According to DD-PBE0 on HSE06 geometries, a Si interstitial in zinc-blende GeSi (an ordered alloy, charge -1, spin 1/2, about C1 symmetry, nucleus: Ge with 2 Ge at 2.39 to 2.59 Å and 2 Si at 2.53 to 2.55 Å, part of the defect and with the most spin) (remark: the state is in doubt; probably depends on the cell's size; the isotropic part lacks core polarization) has an isotropic ⁷³Ge hyperfine coupling a of 1.51 MHz and an axial ⁷³Ge hyperfine coupling b (A∥ = a + 2b) of -7.22 MHz.